First-principles data

According to r2SCAN on a learned potential's paths, La migration by the vacancy mechanism in La2W2O9 in P-1 (charge: 3, path: the easiest) has a migration energy of 3.03 eV.

According to r2SCAN, diffusion of interstitial O in cubic titanium nitride in Fm$\bar{3}$m, no. 225 (rock-salt) has a three-dimensional migration energy of 1.32 eV.

According to r2SCAN, H migration by the interstitial mechanism in YF3 in Pnma (orthorhombic, charge -1) has a three-dimensional migration energy of 0.44 eV.

According to r2SCAN, As migration by the vacancy mechanism in InP (zinc-blende, on P's site, paired with a vacancy of P, charge +1) (remark: this method missed its lab check) has a three-dimensional diffusion barrier of 2.43 eV.

According to r2SCAN, Mn migration by the interstitial mechanism in BAs in F-43m (zinc-blende, charge +1, unpaired electrons: 4) has a three-dimensional migration energy of 1.56 eV.

According to RPA+ on HSE06's orbitals, V$_{\mathrm{Ga}}$-mediated Ge$_{\mathrm{Ga}}$ diffusion in gallium nitride (wurtzite, doubly negative) (remark: this method missed its lab check) has a diffusion barrier in the (0 0 1) plane of 2.65 eV.

According to r2SCAN, diffusion of interstitial O in boron nitride (hexagonal, doubly negative) (remark: this method missed its lab check) has a diffusion barrier in the (0 0 1) plane of 0.25 eV.

According to HSE06, diffusion of interstitial Ti in rhombohedral yttrium oxyfluoride in R$\bar{3}$m, no. 166 (rhombohedral, doubly positive, unpaired electrons: 2) (remark: 1 of the search's elastic bands or relaxations gave no result, which could hide a lower path; r2SCAN's barrier changed by +0.44 eV from the smaller supercell to the larger, so it may not be converged in the cell's size; In r2SCAN the search met a form with two or more host atoms on other elements' sites, 3.8 eV under the path's top) has a migration energy in the (0 0 1) plane of 4.47 eV.